Simulation summary

Crystal & Space group & Functional & Electronic density of states at the Fermi level N(E_F) [per eV per atom] \\
\hline
Mg2Pd3Bi2 & R3m & r²SCAN & 0.37 \\